First-principles data

Compound, Symmetry, Method, Remark, Result
PtS2 on PtSe2, -, r2SCAN+rVV10 with HSE06 band edges, this method failed a lab check: barrier for holes, E_v(PtSe2) - E_v(PtS2) 0.989 eV
P-3m1 Ta2C(0001) on C2/c V2Se9(110), -, r2SCAN+rVV10, this method failed a lab check: work of separation, work of separation per unit area 3.20 J m⁻²
junction between Ga0.75In0.25N and AlN on a (0001) GaN substrate, -, HSE06 + SOC, this method failed a lab check: barrier for holes, E_v(Ga0.75In0.25N) - E_v(AlN) 0.764 eV
I-42m Cu2CdSiTe4(001)/I-42d CuPN2(101) heterointerface, -, r2SCAN+rVV10 with HSE06 band edges, -, E_v(Cu2CdSiTe4) - E_v(CuPN2) 0.883 eV; E_c(Cu2CdSiTe4) - E_c(CuPN2) -1.27 eV
hexagonal NaBaHg6, "P-6m2, No. 187", the RPA on formation and cohesion (on r2SCAN's orbitals), -, formation energy E_f at the RPA level -0.36 eV per atom; E_coh (RPA) 1.01 eV per atom
"Fm-3m CaS(100)/I4/mmm K2HgO2(001) heterointerface, lattice match 2", -, r2SCAN+rVV10 with HSE06 band edges, -, E_v(CaS) - E_v(K2HgO2) 0.0225 eV; E_c(CaS) - E_c(K2HgO2) 0.131 eV
F-43m GaAs(100)/P4/nmm Ba2OTe(001) heterointerface, -, r2SCAN+rVV10 with HSE06 band edges, -, E_v(GaAs) - E_v(Ba2OTe) 0.890 eV; E_c(GaAs) - E_c(Ba2OTe) -0.220 eV
P-4m2 HgCdTe2(100) [zincblende (110)]/I-4 BAsO4(100) heterointerface, -, r2SCAN+rVV10 with HSE06 band edges, -, E_v(HgCdTe2) - E_v(BAsO4) 6.26 eV; E_c(HgCdTe2) - E_c(BAsO4) -0.0516 eV
Pnma ZrGe(001) on top of P6_3mc BeO(10-10), -, r2SCAN+rVV10 with HSE06 band edges, this method failed a lab check: a barrier's change between two metals on one substrate, Φ_Bn 4.35 eV; Φ_Bp 5.24 eV
Pm-3m KMgF3(100) on Amm2 BaTiO3(100), -, r2SCAN+rVV10, -, work of separation per unit area 1.89 J m⁻²; minimum interfacial distance 2.02 Å; interface dipole 1.53 eV
CF on GeSe, -, r2SCAN+rVV10, -, E_b 14.1 meV/Å^2; d_int 3.06 Å; interface dipole -0.0908 eV
P-3m1 MgI2(0001) on R-3m RbTbS2(0001), -, r2SCAN+rVV10, -, work of separation per unit area 0.155 J m⁻²; minimum interfacial distance 3.84 Å; interface dipole 0.551 eV
"Cm AlGa3N4(010) [wurtzite (11-20)]/F-43m ZnS(110) junction, lattice match 2", -, r2SCAN+rVV10, -, work of separation per unit area 0.769 J m⁻²; minimum interfacial distance 1.99 Å; interface dipole -0.733 eV
"Fm-3m Ag(110) on Pm-3m CsPbCl3(110), fit 2", -, r2SCAN+rVV10 with HSE06 band edges, this method failed a lab check: a barrier's change between two metals on one substrate, Φ_Bp 1.15 eV
Cmcm ZrSi2(010) on top of P4/nmm AgLaOS(001), -, r2SCAN+rVV10 with HSE06 band edges, this method failed a lab check: a barrier's change between two metals on one substrate, Φ_Bn -0.0345 eV; Φ_Bp 2.43 eV
Pm-3m MgAg(110) on top of F-43m VFeSb(110), -, r2SCAN+rVV10 with HSE06 band edges, this method failed a lab check: a barrier's change between two metals on one substrate, Φ_Bn 0.661 eV; Φ_Bp 0.784 eV